Formula  Method  Equilibrium interfacial distance d0 [Å]
Ca-ended CaTiO₃(010)/Pd(001) interface  r2SCAN+rVV10  2.33
Ni(111) on Al2O3(11−20) (corundum structure)  r2SCAN+rVV10  1.70
La₂SiO₅(1̄01)/Cr(110) interface  r2SCAN+rVV10  1.47
SrF₂(111)/Pb(111) interface  r2SCAN+rVV10  3.05
NaF(001)/Mg(0001) interface  r2SCAN+rVV10  2.68
NaF(001)/CuPd(110) interface  r2SCAN+rVV10  2.67
tetragonal zirconia-type HfO₂(101)/Au(001) interface  r2SCAN+rVV10  2.06
rutile-type GeO₂(110)/Pt(001) interface  r2SCAN+rVV10  1.72
bixbyite-type In₂O₃(110)/Ir(111) interface  r2SCAN+rVV10  1.77
baddeleyite-type ZrO₂(1̄11)/CuZn(110) interface  r2SCAN+rVV10  1.69
TiC(110)/TiN(001) interface  r2SCAN+rVV10  2.14
Cu(111) on Ta2O5(110) (B-type pentoxide structure)  r2SCAN+rVV10  2.04
La₂SiO₅(100)/Re(0001) interface  r2SCAN+rVV10  2.24
BaO-ended BaTiO₃(001)/K(110) interface  r2SCAN+rVV10  2.78
Li₂O(111)/Fe(110) interface  r2SCAN+rVV10  2.48
AgMg(110) on BeO(10−10) (wurtzite structure)  r2SCAN+rVV10  2.27
Pd(001) on WO3(−101) (monoclinic tungsten trioxide structure)  r2SCAN+rVV10  1.71
Au(001) on KBr(110) (rock salt structure)  r2SCAN+rVV10  2.86
anatase-type TiO₂(001)/TiN(001) interface  r2SCAN+rVV10  1.86
LaAlO₃(101̄0)/Ag(111) interface  r2SCAN+rVV10  2.09
Co(0001) on MgWO4(010) (wolframite structure)  r2SCAN+rVV10  2.09
Al-ended LiAlO₂(101)/CoAl(110) interface  r2SCAN+rVV10  1.58
polar orthorhombic hafnia-type ZrO₂(210)/NiAl(110) interface  r2SCAN+rVV10  1.82
CoAl(110) on LaAlO3(10−10) (rhombohedral perovskite structure)  r2SCAN+rVV10  1.81